First-principles data

formula, symmetry, case, theory, remark, result
zincblende AlAs, F-43m, "vacancy–Te defect pair (V_As–Te_As), charge state 0", r2SCAN, such values missed their lab check; one k-point can split like atoms by about 0.3 eV, "initial-state chemical shift of the arsenic 3d binding energy for one atom 6.1 Å from the centre of the defect, referenced to the perfect lattice 0.14 eV"
zincblende GaAs, -, "Li–Ga defect pair (Li_i–Ga_As), charge state -1", r2SCAN, such values missed their lab check; one k-point can split like atoms by about 0.3 eV, "mean initial-state As 3d binding energy shift of 3 atoms at 3.2 Å from the defect centre, relative to the pristine crystal -0.20 eV; initial-state chemical shift of the arsenic 3d binding energy for one atom 4.2 Å from the centre of the defect, referenced to the perfect lattice -0.31 eV; mean initial-state As 3d binding energy shift of 3 atoms at 5.0 Å from the defect centre, relative to the pristine crystal -0.34 eV"